Calculated properties

With DFT-r2SCAN, we obtain for a dilute Cr solute in HfB12 (space group Fm-3m) (remark: it replaces Hf; with a chemical potential of -3.21 eV for the replaced atom) an enthalpy of dissolution of the solute from its elemental form of 0.03 eV.

With r²SCAN+rVV10, we obtain for a (11-1)-oriented Tl2Se3 surface (space group C2/c) (terminated by Tl over Tl and Se) a change in distance of the outermost Tl atoms from the slab midplane on relaxation of -0.13 Å.